| Formula | Space group | System | Method | Result |
|---|---|---|---|---|
| Na6MnSe4 | P63mc | - | r2SCAN+rVV10 and HSE06 | static dielectric constant κ 8.1 |
| CaAlH5 | P21/c | holes | r2SCAN+SOC | (S²σ/τ)_max at T = 300 K subject to abs(S) ≥ 100 μV/K 4.1 ×10¹⁰ W/(m K² s) |
| nickel cadmium nitride Ni3CdN | Pm-3m | - | DFT (r2SCAN) | highest phonon energy ħω_max 72 meV |
| strontium calcium germanide SrCaGe | Pnma | temperature: 300 K | DFT (r2SCAN) | lattice contribution to the thermal conductivity along a within one grain of size 100 nm 1.3 W/mK; κ_L along b in a single 100 nm grain 1.5 W/mK; intragrain lattice thermal conductivity along c for a grain size of 100 nm 1.5 W/mK |
| stannite-type CuZn2InS4 | - | - | DFT (r2SCAN) | static dielectric constant κ 9.6 |
| Tb2O(SeO3)2 | P42/ncm | temperature: 600 K | DFT (r2SCAN) | κ_L along a 1.5 W/mK; lattice thermal conductivity along the b axis 1.5 W/mK; lattice thermal conductivity κ_l in the c direction 2.2 W/mK |
| silver gallium tin selenide AgGaSnSe4 | I-4 | - | DFT (r2SCAN) | powder d_eff 48.3 pm/V; d_max for E(2ω) ∥ E(ω) 66.0 pm/V; Miller coefficient 0.163 pm/V |
| silver copper oxide Ag2Cu2O3 | I41/amd | - | DFT (r2SCAN) | average vibrational frequency of the silver atoms 106 cm⁻¹; average vibrational frequency of the copper atoms 213 cm⁻¹; average vibrational frequency of the oxygen atoms 442 cm⁻¹ |